Computed values

| crystal | symmetry | system | lab value | functional | remark | result |
|---|---|---|---|---|---|---|
| Tb2SbSe | Pmmn | - | - | r2SCAN+rVV10 | - | ρ 8.08 g/cm³; energy relative to the most stable decomposition products 9 meV atom⁻¹; N(E_F) 0.31 per eV per atom |
| SiC2N4 | Pn-3m | - | - | GW (G0W0@r2SCAN) | - | calculated band gap 6.99 eV |
| SnHgCu2Te3Se | Cm | - | - | HSE | - | calculated lowest direct bandgap 0.34 eV; calculated E_g (with SOC) 0.11 eV |
| CuGePSe | R3m | - | - | r²SCAN | - | ρ 5.02 g/cm³; energy relative to the most stable decomposition products 24 meV atom⁻¹; cohesive energy per atom 3.62 eV atom⁻¹; N(E_F) 0.12 per eV per atom |
| VTi4SiSb2 | I4/mcm | - | - | r²SCAN | - | bulk modulus B 128 GPa |
| pyrochlore Zr2Nd2O7 (211) | - | - | - | band alignment in G0W0 (on r2SCAN's bands) | a learned potential puts a cut that couldn't be used 0.43 J/m² lower; 4f levels left out | ionization energy (G0W0) 7.01 eV; E_vac − E_CBM (G0W0, most stable face) 1.43 eV |
| NiO | Fm-3m | - | - | r2SCAN+U, without spin-orbit coupling, at 300 K | - | conduction-band density of states effective mass 3.77 m_e; DOS effective mass m_d* for holes 4.05 m_e |
| CdCoZr | Cmcm | - | - | r²SCAN | - | ρ 8.07 g/cm³; energy relative to the most stable decomposition products 18 meV atom⁻¹; cohesive energy per atom 4.03 eV atom⁻¹; N(E_F) 0.48 per eV per atom |
| Ni5Ca | P6/mmm | double counting: fixed, kelvin: 600 | - | r2SCAN+DMFT at 600 K with a fixed double counting | - | share of the density of states projected onto magnetic ions at the poorer gap edge in dynamical mean-field theory (0 if there is no gap or a wide band sets it) 0.00 % |
| DyNdTe2 | R-3m | - | - | r2SCAN+rVV10 | - | volume 30.1 Å^3/atom |
| YNaTe2 | R-3m | - | - | HSE | - | calculated band gap 1.86 eV |
| Ga3PdSr | Cmcm | neutral missing Sr atom | - | r²SCAN | - | change in total cell magnetization due to one vacancy 0.00 Bohr magnetons |
| TiAl3-type Ga3Ta (112) | - | slab: large | - | RPBE | - | ΔE_H (RPBE) -0.34 eV |
| GaSc | Pm-3m | - | - | r²SCAN | - | bulk modulus B 83 GPa |
| Na2SiP2 | Ibam | - | - | r²SCAN | - | shear modulus of elasticity 15 GPa; E 39 GPa |
| CdNi3N (100) | Pm-3m | - | - | RPA, on RPBE's structures | - | CO adsorption energy E_ads calculated within the random-phase approximation (RPA) -1.62 eV |
| GaLi5Ge2O8 (10-1) | P2_1 | - | - | r²SCAN | - | surface energy per unit area 0.91 J/m² |
| YSbSe3 | Pnma | - | - | r²SCAN | - | shear modulus of elasticity 19 GPa; E 47 GPa |
| Ni3Pt4Zn | I4/mmm | (114) surface | - | r²SCAN | - | surface energy per unit area 1.68 J/m² |
| half-Heusler RuZrSb | - | - | - | r²SCAN | −0.36 eV on another face | H adsorption energy (r2SCAN) -1.074 eV |
| Y27SiN26 | Fm-3m | - | - | r2SCANh | the magnetic order is undecided | maximum local magnetic moment 0.19 Bohr magnetons; saturation magnetisation μ_0M_s 0.01 T |
| langasite-type TaFe3Sr3Si2O14 | - | - | - | r²SCAN | - | shear modulus of elasticity 39 GPa; E 103 GPa |
| Mo3W2 (105) | I4/mmm | slab: large | - | RPBE | - | ΔE_H (RPBE) -0.65 eV; ΔE_S (RPBE) -2.74 eV; DFT-RPBE ΔΔE_ads(H − S) 2.09 eV |
| ε-CoSi (201) | - | nonmagnetic calculation | CoSi (P213): work function 4.87 eV (polycrystal) | DFT-LDA | - | work function 5.11 eV |
| Hf3Ge (100) | P4_2/n | - | - | r2SCAN+rVV10 | - | work function 3.71 eV |
| CdSiP2 chalcopyrite | - | - | band gap 2.2 eV | HSE | - | calculated band gap 2.02 eV |
| CuSi35C36 | P3m1 | - | - | HSE | - | calculated band gap 0.92 eV |
| Hg4Se3S | P-4m2 | - | - | r²SCAN | - | bulk modulus B 49 GPa |
| Ga2AuBaGe (103) | I4mm | - | - | r²SCAN | - | non-dissociative H2O adsorption energy with the r2SCAN functional -0.73 eV |
| MoGd3O7 | P2_12_12_1 | - | - | r2SCAN+U | - | maximum local magnetic moment 6.86 Bohr magnetons; saturation magnetisation μ_0M_s 0.00 T; FM stabilisation energy against the most favourable competing order -3 meV per magnetic atom |
| Fe5P4O16 | P-1 | - | - | r²SCAN | - | bulk modulus B 74 GPa |
| HfSc2S4 | Cmmm | - | - | r2SCAN+rVV10 | - | volume 19.5 Å^3/atom |